First-principles data

| Formula | Symmetry | System | Theory | A({001})/A_total from the Wulff construction [%] |
|---|---|---|---|---|
| La2O2ICl | P4mm, No. 99 | face: (0 0 1) | r²SCAN | 76 |
| sodium thulium sulfide (NaTmS2) | R-3m, No. 166 | face: (0 0 1) | r²SCAN | 6 |
| strontium thorium antimonide (SrThSb) | I4/mmm, No. 139 | face: (0 0 1) | r²SCAN+rVV10 | 43 |
| NpOS | P4/nmm | - | r²SCAN | 34 |
| Th2N2ICl | P4mm, No. 99 | face: (0 0 1) | r²SCAN+rVV10 | 69 |
| LaEuAsSe | P4/mmm, No. 123 | face: (0 0 1) | r²SCAN+rVV10 | 34 |